Within rev-vdW-DF2, the band of the antisymmetric C-H stretch of CH3 bonded to Si (2 modes per cell) at the reacting site after the step SiH3CH3(g) → SiH2CH3* + H* (at the two atoms of one dimer (bare Si and bare Si)) on clean Si(001)-2×1 (2.4 nm² cell) (remark: the product may have lower forms) is found to have a ⟨d⟩ of the stretching bonds of 1.102 angstrom. Within rev-vdW-DF2, the band of the N-C stretch of CH3 bonded to N (mixed with the skeletal bend at Hf bonded to three N and O; N-C stretch of CH2 bonded to C and N; the higher in wavenumber of 2 such; 2 modes per cell) at the reacting site before the step O-H* + O-Hf(NEtMe)3* → (O)2Hf(NEtMe)2* + HNEtMe (earlier: Hf(NEtMe)4 binds at O-H and loses NEtMe as HNEtMe) on amorphous SiO2 surface carrying 4.1 × 10¹⁴ OH/cm² (slab model with a cell area of 1.5 nm²) (remark: one small patch, and a learned potential made the glass) is found to have a ⟨d⟩ of the stretching bonds of 1.468 angstrom.